DFT results

## AlGaB₃N₅ (#160), under 20 GPa
DFT-PBEsol results
frequency of the lowest Γ-point optical mode (negative values denote imaginary frequencies): 111.0 cm-1

## AlBN₂ (#8), (100) biaxial strain, ε = +0.5%
MN15 results
computed band gap E_g: 5.7 eV

## ordered Mg₀.₅Hg₀.₅Te (#115), (001) biaxial strain, ε = -0.5%
BLYP results
cell volume per atom: 38 Å3/atom

## ordered In₀.₇₅Ga₀.₂₅Bi (#215)
DFT-PBEsol results
electronic DOS in a window of about ±0.2 eV centered on the Fermi energy: 0.112 states/eV per atom

## Sc2Si3 (Imm2)
DFT-r2SCAN results
electronic DOS in a window of about ±0.2 eV centered on the Fermi energy: 0.343 states/eV per atom
Drude plasma energy ħω_p averaged over directions: 2.791 eV
orientationally averaged ρλ figure of merit: 29.76 10⁻¹⁶ Ω m²

## CaMgVI₆ (calcium magnesium vanadium iodide) (#149)
DSH results
computed band gap E_g: 5.5 eV

## ordered Cd₀.₇₅Hg₀.₂₅S₀.₂₅Se₀.₇₅ (#38)
SG4 results
K_0: 53 GPa

## KTaF₆ (potassium tantalum fluoride) (#166)
DFT-r2SCAN results
crystal density: 4.466 g/cm^3
mean nearest-neighbour (NN) spacing: 2.021 Å
unit-cell edge length a: 7.552 Å
lattice parameter c: 7.544 Å
d_min(Ta–any atom): 1.906 Å

## NaCa₂TaO₅ (sodium calcium tantalum oxide) (#71)
CAM-B3LYP results
K_0: 122 GPa

## HfZr2VN4 (P3m1)
DFT-HSE06 results
cell volume per atom: 11 Å3/atom

## In2Al4P3As3 (P3m1), +1% biaxial strain in the (0001) plane
DFT-PBEsol results
remark: without LO-TO splitting
maximum zone-center phonon frequency (no LO-TO splitting): 445 cm-1

## K₅CuSb₂ (potassium copper antimonide) (#166)
DFT-r2SCAN results
formation enthalpy: -0.5 eV per atom

## La-Cu-Zn compound LaCuZn₂ (#160)
DFT-PBEsol results
resistivity ρ at 300 K: 35 micro-ohm cm

## Sr₂AuN (strontium gold nitride) (#160)
SCAN results
computed band gap E_g: 0.8 eV

## Cu₂TeI₅Br (#1)
rVV10 results
formation enthalpy: -0.5 eV per atom

## Ta-Mo-Ni compound Ta₂Mo₃Ni (#166)
mBEEF results
electronic DOS in a window of about ±0.2 eV centered on the Fermi energy: 1.207 states/eV per atom